When FeF3 (D0_12, R-3c) is measured, the formation enthalpy is -1041.8 kJ/mol (298 K). r²SCAN+U gives hexagonal tungsten bronze FeF3 a formation energy of -2.62 eV per atom.
r²SCAN predicts that tetragonal In7Ge3 (I-4m2) has a formation energy of 0.14 eV per atom.
r²SCAN gives triclinic Sn4CrTi2 (P-1) a formation energy of -0.15 eV per atom.
Measurements on GeSe2 (phase not stated) find a formation enthalpy of -93.2 kJ/mol (single crystal, 298.15 K, mean of two discrepant calorimetric methods, uncertainty 12 kJ/mol, fluorine combustion). r²SCAN+rVV10 gives orthorhombic GeSe2 (Ibam) a formation energy of -0.26 eV per atom.